First-principles data

| crystal | space group | system | functional | remark | result |
|---|---|---|---|---|---|
| Σ3 CSL asymmetric tilt boundary in bcc Mo (GB planes (77-2) and (1 1 10), rotation axis [1-10]) | - | - | r2SCAN + Landauer transport | this method missed its lab check; may not be converged | specific resistance (resistance × area) 0.920 fΩ m²; 1 − T̄ for electrons incident from the (77-2) grain (T̄ = mean transmission probability) 51.5 %; 1 − T̄ for electrons incident from the (1 1 10) grain (T̄ = mean transmission probability) 53.8 %; G/A (Landauer) 0.5721 ×10¹⁵ S/m² |
| amorphous-phase InGaZnO4 | - | H atom (of a hydroxyl; nearest O at 0.969 and 2.47 Å; its O has Zn at 2.08 Å (which has 4 O), In at 2.22 Å (6 O), Zn at 2.26 Å (5 O)) at interstitial H (charge -1; as a hydroxyl; nearest metals Zn at 2.4 Å, Zn at 2.5 Å, In at 2.6 Å, Zn at 3.0 Å and Ga at 3.4 Å) | HSE06 on r2SCAN geometries | such values missed their lab check, which had only other elements; a learned potential made the glass; metals trap two of the electrons, and in HSE06 such forms are almost never as stable as charge +1 | electric quadrupole coupling constant C_Q of the ²H nucleus 0.298 MHz; quadrupolar asymmetry parameter ηQ 0.04 |
| Si(100)-(2×1), with one OH and one H on each dimer, and every OH on the same side of the row | - | etch step (*Si)2(*SiH)Si(OH) + HF(g) + HF(g) → (*Si)(*SiH)SiF(OH) + *SiH + HF(g) (HF breaking the Si-Si back bond, with a second HF as the proton's relay), 1.18 nm² cell | transition-state theory on r2SCAN+rVV10 | this method missed its lab check on barriers | log10 of the kinetic constant in s⁻¹ for the adsorbed molecule passing over the barrier at 25 °C -11.6; log10 of the kinetic constant in s⁻¹ for the adsorbed molecule passing over the barrier at 250 °C -0.9; log10 of the kinetic constant in s⁻¹ for the adsorbed molecule passing over the barrier at 600 °C 5.0 |
| gaseous As(OEt)⁺ | - | cation of: ethoxoarsenic | ωB97M-V//ωB97X-D3(BJ) | - | multiplicity of the electronic ground state 2 |
| dehydrated a-SiO2 (strained, exposed Si sites, 1.4 free OH nm⁻²) | - | Si atom (in C6H15O3Si; bonded to 3 O, and to O of the surface) of reacted Si(OEt)4 (split into C6H15O3Si (on O) and C2H5O (on Si)), surface concentration Γ = 0.69 nm⁻² | HSE06 ΔSCF on r2SCAN+rVV10 geometries | not checked against measurements; one small patch, and a learned potential made the glass; the surface is metastable, as it has a lower form; other products may be lower | core-level Si 2p3/2 binding-energy shift (relative to Si bonded to 4 O in gaseous Si(OEt)4) 0.75 eV |
| (2×2)-O/Ru(0001) (0.25 ML, hcp hollow) | - | C atom (bonded to 3 H and Al; one of 2 alike) of intact adsorbed AlMe2Cl, surface concentration Γ = 0.99 nm⁻² | r2SCAN on r2SCAN+rVV10 geometries | - | net Bader charge of the carbon atom in the ground state -0.73 e; Bader charge on core-ionised C, counting the hole's positive charge -1.38 e; core-hole-induced increase in the adsorbate's Bader electron count (overestimates CT) 0.26 |
| amorphous ternary oxide containing gallium and zinc in a mole ratio of 1 to 5 | - | Zn atom (bonded to 4 O; 3.39 Å from the defect) at interstitial H (charge -1; as a hydroxyl; nearest metals Zn at 2.5 Å, Zn at 2.5 Å, Zn at 2.6 Å, Zn at 2.6 Å and Zn at 3.1 Å) | LAK on r2SCAN geometries | such values missed their lab check; a learned potential made the glass; metals trap two of the electrons, and in HSE06 such forms are almost never as stable as charge +1; includes a lasting rearrangement of the glass | ⁶⁷Zn C_Q 20.0 MHz |
| amorphous Si3N4 with surface densities of 4.3 NH2 and 4.3 NH per nm² | - | reaction [CH3O3S]* + HfCl4 → Cl* + [CH3O3S]HfCl3 at a full inhibitor layer of methanesulfonic acid (bound by MeSO3H + NH2* → CH3SO3* + NH3; 3.4 per nm²), less one molecule per cell,, 10 Pa gas pressure, 1.16 nm² cell | transition-state theory on optB88-vdW//r2SCAN+rVV10 | not checked against measurements; its edge-sharing tetrahedra may be unusually reactive; one patch of a glass that a learned potential made; the slab has a lower form; with estimated vibrations | log10[k(250 °C)/s⁻¹] for the adsorbed precursor state reacting -7.3 |
| hydroxylated monoclinic HfO2 (-111) facet with 2.3 terminal OH and 2.3 μ-OH groups per nm² | - | O atom (in C3H9HfNO; bonded to H and Hf, and to Hf of the surface) of the adsorbed product of the step (O)2Hf(NEtMe)2* + H2O → (O)2Hf(NEtMe)(OH)* + HNEtMe (earlier: Hf(NEtMe)4 binds at O-H and loses NEtMe as HNEtMe, then the grafted group loses NEtMe as HNEtMe to another O-H), surface concentration Γ = 0.76 nm⁻² | HSE06 ΔSCF on r2SCAN+rVV10 geometries | not checked against measurements; the product may have lower forms | O 1s binding energy shift relative to O bonded to 2 H in gas-phase H2O -3.26 eV |
| an O vacancy in amorphous In-Ga-Zn oxide (In:Ga:Zn = 1:3:2) | - | 168-atom sample no. 4 | HISS + transition-state theory with r2SCAN prefactors | a learned potential made the glass; not checked against measurements; corrected for the glass's own relaxation | log₁₀ D_eff (cm² s⁻¹) at 100 °C, accounting for trapping in charge state 0, with the Fermi level at the conduction-band minimum -37.9; log₁₀ D_eff (cm² s⁻¹) at 200 °C, accounting for trapping in charge state 0, with the Fermi level at the conduction-band minimum -30.0; log₁₀ D_eff (cm² s⁻¹) at 300 °C, accounting for trapping in charge state 0, with the Fermi level at the conduction-band minimum -24.8; log₁₀ D_eff (cm² s⁻¹) at 400 °C, accounting for trapping in charge state 0, with the Fermi level at the conduction-band minimum -21.1 |
| freestanding ZrO2 membrane with (101) faces and 6 cation layers, derived from the tetragonal P42/nmc polymorph | - | Y in the cation layer nearest the surface, 2 Y-for-Zr substitution and 1 missing O per 45 Å² cell, nothing adsorbed, axes of the 3.6 × 3.6 × 5.2 Å cell | PBEsol on r2SCAN+rVV10 geometries | not checked against measurements | energy of solution of cubic bixbyite Y2O3 with formation of monoclinic ZrO2 -0.632 eV per Y; vacuum-level step change ΔΔE_vac (doped minus undoped, dopant side minus opposite side) -0.49 eV |
| amorphous Ta2O5 with 4.7 OH per nm² | - | reaction Hf(NMe2)4 → Hf(NMe2)3* + NMe2* (Hf(NMe2)4 = tetrakis(dimethylamido)hafnium), 1.27 nm² cell, gas at 10 Pa | transition-state theory on optB88-vdW//r2SCAN+rVV10 | r2SCAN+rVV10 missed its lab check on sticking probabilities; crowded by its periodic images; one patch of a glass that a learned potential made; the slab has a lower form; with estimated vibrations | log10[k(250 °C)/s⁻¹] for the adsorbed precursor state reacting 9.5 |
| rock salt AlN with Y on 41.7% of the cation sites | - | stress-free, one quasi-random Al28Y20N48 cell | DFT-PBEsol | the same calculation in r2SCAN+rVV10 missed its lab check | ΔE vs. wurtzite (B4) 167.1 meV per formula unit |
| amorphous ternary oxide containing indium and gallium in a mole ratio of 1 to 1 | - | In atom (bonded to 6 O; 3.55 Å from the defect) at an O vacancy holding one H (charge +1; as H on metal; the missing O was bonded to 2 In and 1 Ga; nearest metals In at 1.8 Å, In at 2.0 Å, Ga at 2.8 Å, In at 3.6 Å and Ga at 3.7 Å) | DFT (r2SCAN) | not checked against measurements; a learned potential made the glass; includes a lasting rearrangement of the glass; without the cell's charged background, about 0.2 eV higher per unit of positive charge; with the core hole its sign may differ | initial-state contribution to the In 1s binding energy shift from the average over In atoms in the defect-free film -0.10 eV; initial-state ΔBE(In 1s) vs. the same atom without the defect -0.02 eV |
| monoclinic ZrO2 | P21/c | Ru on Zr's site | DD-RSH-CAM | less sure for a partly filled d or f shell | (-2/-4) level relative to the valence band maximum 5.93 eV; (-2/-4) level's depth below the conduction band minimum 0.36 eV |
| RuAl(100) surface reaction C2H5* → C2H4* + H* (Al-terminated slab, 9.3 at./nm² of preadsorbed Al) | - | in-plane cell area 1.07 nm² | rev-vdW-DF2 | not checked against measurements | reaction energy relative to isolated adsorbed species, without coadsorbate interactions 0.44 eV |
| rhodium (Rh) | Fm-3m | I diffusing interstitially, migrating iodine ejects and replaces a lattice rhodium atom, at the top of the energy profile for 3D diffusion, with 12 Rh around I and host Rh forced off the regular sites | DFT (r2SCAN) | rough, from a coarse k-mesh | relaxation volume ΔV_rel 35.7 Å^3 |
| bare WC(0001), ending in W | - | reaction HfCl4 → HfCl3* + Cl*, A = 0.88 nm² per cell | r2SCAN+rVV10 | not checked against measurements | reaction energy with the products still adsorbed, referenced to the separated reactants -2.86 eV |
| fcc Rh(111) / Pd3Si-terminated Fe2P-type Pd2Si(0001) junction | - | layers listed bottom to top, 16:3 commensurate supercell, up to 2.1% strain, close-packed directions misaligned by 21° between successive crystals | LAK + Landauer transport | the same calculation in r2SCAN missed its lab check on sharp joins of pure metals; an idealized interface; may not be converged; a lower structure may exist | specific resistance (resistance × area) 2.47 fΩ m²; average electron reflection coefficient, incident from the bottom Rh 87.8 %; average reflection probability of electrons arriving from the overlying Pd2Si 44.4 %; G/A (Landauer) 0.2675 ×10¹⁵ S/m² |
| wurtzite OZn | - | K-for-Zn substitution | DD-RSH-CAM | a lower state may be missing; this method missed its lab check on levels | free-to-bound emission linewidth at room temperature (electron capture in charge state 0) 0.61 eV |
| bixbyite In2O3 | Ia-3 | C on O's site next to a vacancy of O, charge 0, atom: In with 4 O at 2.09 to 2.31 Å and 1 C at 2.12 Å, 2.1 Å from the defect | HSE06 ΔSCF on r2SCAN geometries | such values missed their lab check, which had only other elements | In 3d binding energy shift with respect to the corresponding site in the pristine bulk -0.41 eV; In 3d core-level binding energy shift relative to the average over In sites in the perfect crystal -0.40 eV |
| (-201)-oriented freestanding β-Ga2O3 (C2/m) film 6 cation layers thick | - | 12.2 × 3.0 × 5.8 Å cell setting, 2×1 lateral supercell, uptake of 1 NH3 per 45 Å² of each surface | r2SCAN+rVV10 | not checked against measurements; sensitive to the arrangement of H; the k-mesh can miss a band edge | electron affinity (EA) from the bulk conduction band minimum, higher-vacuum-level face 2.47 eV; bulk-based EA of the surface with the lower E_vac 2.43 eV |
| single Ir atom on suspended 1H-MoS2 monolayer with a nearest opposite-face pair of S vacancies at 2% biaxial tension | - | - | RPBE on r2SCAN+rVV10 geometries | not checked against measurements; leaving the opening costs more | barrier to cross the sheet from its landing position 1.05 eV |
| TiO2:La,P (rutile, 1 La_Ti + 1 P_Ti in 8 f.u.) | - | space group P1, lowest-energy configuration sampled, fully relaxed at zero pressure, a ≤ b in the parent rutile frame | DFT (LDA) | the same calculation in PBEsol on the r2SCAN+rVV10 structure missed its lab check; the rutile cell is partly reconstructed | aa component of the electronic dielectric tensor 4.90; high-frequency dielectric constant along b 5.35; ε∞ (E ∥ c) 5.88 |